Simulation summary

At the PET-OMat-S (machine-learned potential) level, the (11-20) surface of TaTiSi2 [R-3m] (7.1 Å film) shows a surface energy σ of 1.8 J/m2. According to r2SCAN, theta-TaN(11-20) (film thickness 4.4 Å) has a surface energy σ of 3.5 J/m2. According to PBE, CaF2-type AuIn2(110) (film thickness 11.8 Å) has a surface energy σ of 0.5 J/m2. At the PET-OMAD-S+D3(BJ) (machine-learned potential) level, MgLa2TiO6(010) [#14] (film thickness 8.4 Å) shows a surface energy σ of 1.4 J/m2. At the PBE level, LaCuOSe(100) [#129] (film thickness 8.1 Å) shows a surface energy σ of 0.6 J/m2. At the SevenNet-0+D3(BJ) (machine-learned potential) level, ordered Ga0.8Al0.2As(11-20) [#8] (film thickness 4.0 Å) shows a surface energy σ of 0.7 J/m2. At the PET-OMAD-S (machine-learned potential) level, the (11-20) surface of LuCuNI [P3m1] (3.7 Å film) shows a surface energy σ of 0.6 J/m2. At the MACE-MPA-0 (machine-learned potential) level, orthorhombic AgInS2(100) (film thickness 10.5 Å) shows a surface energy σ of 0.3 J/m2. According to PBE, Lu2Si2O7(110) [#12] (film thickness 10.6 Å) (remark: doubtful: it includes the strain energy of another functional's geometry) has a surface energy σ of 0.9 J/m2. According to PBEsol+D3(BJ), 2H-AlN(10-10) (film thickness 8.1 Å) (remark: doubtful: it includes the strain energy of another functional's geometry) has a surface energy σ of 2.7 J/m2. At the MACE-MPA-0 (machine-learned potential) level, L11 NiCu(11-20) [#166] (film thickness 4.9 Å) shows a surface energy σ of 2.0 J/m2. According to r2SCAN, LiNbO3(001) [#15] (film thickness 9.8 Å) has a surface energy σ of 2.3 J/m2. At the revPBE level, TaNbMo3(11-20) [#160] (film thickness 6.8 Å) (remark: doubtful: it includes the strain energy of another functional's geometry) shows a surface energy σ of 2.8 J/m2. At the PET-OMat-S (machine-learned potential) level, In2GaSb3(11-20) [#156] (film thickness 9.0 Å) shows a surface energy σ of 0.4 J/m2. At the PET-OMat-S (machine-learned potential) level, Ti3CoPd2Ge3(010) [#38] (film thickness 17.2 Å) shows a surface energy σ of 1.8 J/m2. According to SevenNet-l3i5 (machine-learned potential), the (110) surface of B2 NiAl [Pm-3m] (6.0 Å film) has a surface energy σ of 1.5 J/m2.